First-principles data

formula; space group; method; vibrational frequency with the highest IR intensity [cm-1]; integrated molar absorption coefficient of the strongest IR band [km/mol]; ΣI_IR [km/mol]; highest polar LO phonon frequency [cm-1]
BaSeF; C2/m; r2SCAN+rVV10 and r2SCAN; 251; 211; 638; 327
CaRuF6; R-3; r2SCAN and HSE06; 549; 1234; 2626; 677